Computed values

Compound & Case & Method & Remark & Absorption cross-section at the only O K-edge peak [Mb] \\
\hline
a-InGaZnO$_{4}$ cooled at a rate of 270 × 10¹² K/s & mean spectrum of 8 random O atoms, pristine, quenched model 3, 1 eV broadening, energies calibrated against the measured ZnO peak & LAK with a full core hole on r2SCAN geometries & not checked against measurements; a learned potential made the glass & 0.87 \\